DFT results

amorphous In-Ga-O with In:Ga = 2:1, O atom (bonded to 3 In and 1 Ga; 3.88 Å from the defect) at interstitial H (charge +1; as a hydroxyl; nearest metals In at 2.4 Å, In at 2.6 Å, In at 2.7 Å, In at 2.7 Å and Ga at 2.9 Å)
functional: HSE06 on r²SCAN geometries
remark: such values missed their lab check; a learned potential made the glass; the sign means little, as η is near 1
¹⁷O C_Q: -1.28 MHz

gaseous WBr4
functional: PBE0-D3(BJ)
μ_D: 0.00 D
HOMO energy level: -6.43 eV
calculated HOMO–LUMO separation: 3.37 eV
zero-point vibration energy: 8.4 kJ/mol
standard entropy S° at 298 K: 412 J/(mol K)

gaseous Si(tBu)Cl2, name: (tert-butyl)dichlorosilicon
functional: CCSD(T)//ωB97X-D3(BJ)
AEA: 2.29 eV

pristine copper (111) substrate, Sb atom (bonded to 3 C, and to 3 Cu of the surface) of intact adsorbed SbMe3, adsorbate coverage of 1.14 per nm²
functional: r²SCAN ΔSCF on r²SCAN+rVV10 geometries
remark: its lab check passed, but had no case like this; its calibration, in a metal, may not carry over
Sb 3d5/2 XPS peak position on a Fermi-referenced binding-energy scale calibrated with one measured line: 529.04 eV

NHN* → NH* + N* on Ir(211)
functional: rev-vdW-DF2
r‡(N–N), breaking bond: 1.77 Å
transition-state imaginary-mode wavenumber with immobile slab atoms, sign dropped: 424 1/cm
net atomic Bader charges summed over the adsorbate in the transition state: -0.95 e
zero-point vibrational energy correction to the forward reaction barrier: -0.04 eV

clean (0001) surface of ruthenium, tetrakis(dimethylamido)hafnium adsorbed on a full inhibitor layer of ethanethiol (bound by EtSH → C2H5S* + ½ H2; 6.3 per nm²), 1.57 nm² surface unit cell
functional: optB88-vdW//r²SCAN+rVV10
remark: not checked against measurements
E_ads of the molecule (negative = bound): -0.78 eV

Nb/N co-doped ZrO₂ (antipolar o-phase, Pbca, 3.12% Nb on cation sites, 1.56% N on anion sites), no applied stress, one SQS realization with cell contents Zr₃₁NbO₆₃N
functional: GGA-PBEsol
remark: not checked against measurements
calculated bandgap (counting any defect levels): 3.08 eV

rutile SnO₂, Fe(Sn) defect, charge -1, spin 5/2, about D2h symmetry, nucleus: Sn with 6 O at 2.06 to 2.07 Å, 5.86 Å from the atom with the most spin, mean of 4 alike
functional: PBEsol on HSE06 geometries
∫(ρ↑ − ρ↓) dV over the atom's Voronoi cell: 0.000 electrons

V_O + 2 F near the a-Al₂O₃/a-InGaZn₄O₇ interface, a-Al₂O₃ side of interface 1, d = 5.2 Å
functional: HSE
remark: one site in one model; shallow levels aren't counted; includes a wider rearrangement of the stack
only stable charge state within the gap of amorphous InGaZn₄O₇: 0.00 e

Si2N2O [Cmc21], B on Si's site next to a vacancy of N, charge -1, spin 1/2, about C1 symmetry, nucleus: Si with 1 O at 1.64 Å and 3 N at 1.71 to 1.75 Å, 4.84 Å from the atom with the most spin
functional: r²SCAN on HSE06 geometries
remark: this charge is never the stable one; the isotropic part lacks core polarization
isotropic hyperfine constant a(²⁹Si): -26.0 MHz
²⁹Si anisotropic HFCC A_aniso (A∥ = A_iso + 2A_aniso): -1.74 MHz

gaseous C9H18N3O6Sb (SMILES CN(C)C(=O)[O][Sb]([O]C(=O)N(C)C)[O]C(=O)N(C)C), from the crystal with space group P21/c, 4 formula units per primitive cell
functional: rev-vdW-DF2
net dipole moment: 3.37 D
average antimony–oxygen bond length: 2.151 Å

H interstitial in a stack of monoclinic ZrO₂(010) between two TiN(001) electrodes with 5.5 more O per nm², 9.2×10¹³ defects/cm² in monoclinic ZrO₂, 10.9 Å from the electrode's outermost atomic layer at interface 1
functional: r²SCAN
remark: one site in one model
formal charge state of the defect at the electrode's E_F: 1 e
number of electrons transferred from the defect to the electrode (Bader): 0.36
charge state of the H atom by Bader charge partitioning: 0.59 e
shortest interatomic distance from the H atom to a bonded neighbor, O: 0.980 Å

β-Si₃N₄ [P6₃/m], Si(N)–Al(Si) pair, q = +2, point group C1
functional: HSE06 at r²SCAN's lattice
average distance between the defect Al atom and 2 neighboring N atoms: 1.801 Å

hydroxylated monoclinic HfO2(-111), with 2.3 terminal OH and 2.3 bridging OH per nm², reaction O-H* + GaEt3 → O-GaEt2* + C2H6 (first ligand exchange), 1.31 nm² cell
functional: HSE06-D3(BJ)//r²SCAN+rVV10
remark: not checked against measurements; includes a rearrangement after desorption; other bonds change too
product desorption energy: -0.68 eV

Au₂Sc [I4/mmm], cell and coordinates from the r²SCAN meta-GGA
functional: PBEsol + Boltzmann transport with a constant mean free path
remark: the same calculation in r2SCAN missed its lab check; the mean Hall coefficient's sign depends on the scattering that is assumed
initial slope dρ_H/dB of the ordinary Hall resistivity for B ∥ a at 295 K (negative if electron-like): -1.27 ×10⁻¹⁰ m³/C
normal Hall coefficient at 295 K in a weak magnetic field parallel to c (negative for n-type conduction): 3.17 ×10⁻¹⁰ m³/C
direction-averaged initial slope dρ_H/dB of the ordinary Hall resistivity at 295 K (negative if electron-like): 0.208 ×10⁻¹⁰ m³/C

Au [Fm3̄m], substrate-free layer, 1.43 nm thick, parallel to the (111) plane, conduction along [12̄1] at 300 K, 6 atomic planes thick
functional: PBEsol + non-self-consistent spin-orbit coupling on rescaled r²SCAN geometries
remark: not checked against measurements
conductance per unit width in the ballistic limit (Fermi energy shifted by -0.2 eV): 15.3 G₀/nm
conductance per unit width in the ballistic limit (Fermi energy shifted by -0.1 eV): 15.6 G₀/nm
conductance per unit width in the ballistic limit (Fermi energy shifted by +0.1 eV): 15.9 G₀/nm
conductance per unit width in the ballistic limit (Fermi energy shifted by +0.2 eV): 16.4 G₀/nm